Calculated properties

Al3GaCu4La2 (space group #115); r2SCAN; elastic constant (C11): 155 GPa; elastic constant (C12): 39.8 GPa; elastic constant (C13): 76.6 GPa; elastic constant (C33): 109 GPa; elastic constant (C66): 29.7 GPa
RuCoMg2Sb2 (space group #72); r2SCAN; elastic constant (C44): 27.4 GPa; elastic constant (C55): 61.5 GPa; elastic constant (C66): 25.8 GPa
Pt2AuSi4 (space group R-3m); r2SCAN; absorption of a small sphere in water (400 to 700 nm): 19 μm²/μm³; absorption of a small sphere in water (700 to 1350 nm): 5.6 μm²/μm³
PbAuSb (space group #186); r2SCAN+rVV10; reflectance (450 nm): 59 %; reflectance (550 nm): 61 %; reflectance (633 nm): 64 %; reflectance (650 nm): 64 %
KBaGaF6 (space group P312); r2SCAN; electron density of states mass: 0.56 m_e; effective density of conduction states at 300 K: 1e+19 per cm³; distance to the next conduction band: 1.71 eV; hole mass: 20 m_e; hole density of states mass: 17 m_e; effective density of valence states at 300 K: 1.7e+21 per cm³
ScBaAs (space group #129); r2SCAN+rVV10; unscreened plasma energy of free electrons: 2.17 eV; least unscreened plasma energy over polarisations: 1.86 eV; sunlight absorbed by an opaque piece: 69 %; daylight through a 10 nm film: 56 %; width of hyperbolic range: 0.00 eV; mean interband ε2 from 800 to 2500 nm: 10
SnFeCaF6 (space group #102); r2SCAN+U; site moments (Fe): 3.42 μB
AlMn4GeC2 (space group #187); r2SCAN; absorption of a small sphere in water (400 to 700 nm): 12 μm²/μm³; absorption of a small sphere in water (700 to 1350 nm): 3.6 μm²/μm³
Ni3Pt12Zn (space group P4/mmm); r2SCAN; field gradient Vzz (Zn): 0.08 ×10²¹ V/m²; field gradient's asymmetry (Zn): 0.00; quadrupole coupling size (Zn): 0.237 MHz; highest NQR line (Zn): 0.071 MHz
Sr2CrZrO6 (space group I4/m); r2SCAN+U shifted to the HSE06 gap; theoretical onset above band gap: 0.81 eV; onset of direct absorption at 10 per μm: 3.41 eV; direct absorption at 589 nm: 0.012 per μm; efficiency of an ideal solar cell 0.5 μm thick by direct absorption: 5.8 %
Pt4Y3La2 (space group #14); r2SCAN; states at the Fermi level per eV per atom of its element (La 5d): 1.02; states at the Fermi level per eV per atom of its element (La 4f): 0.13; states at the Fermi level per eV per atom of its element (Y 4d): 0.88; states at the Fermi level per eV per atom of its element (Pt 5d): 0.12
Pt2NiLa4 (space group #12); r2SCAN; states at Fermi level with spin-orbit coupling: 0.70 per eV per atom; cohesive energy with spin-orbit coupling: 5.09 eV/atom
Y2FeSi4 (space group Amm2); r2SCAN; magnetic moment: 0.00 μB/atom
Ru2Ba2Si2C (space group #12); r2SCAN; resistivity times mean free path along worst axis: 53.0 ×10⁻¹⁶ Ω m²
LaRuAl11 (space group C2/m); r2SCAN; electrons per atom (filled shells, La 5d): 2.4; band centre from the Fermi level (filled shells, La 5d): -2.72 eV; electrons per atom (filled shells, La 4f): 0.2; band centre from the Fermi level (filled shells, La 4f): -1.34 eV; electrons per atom (filled shells, Ru 4d): 7.7; band centre from the Fermi level (filled shells, Ru 4d): -2.89 eV
Sr2PtCuGa4 (space group Amm2); r2SCAN; absorption of a small sphere in water (400 to 700 nm): 23 μm²/μm³; absorption of a small sphere in water (700 to 1350 nm): 5.7 μm²/μm³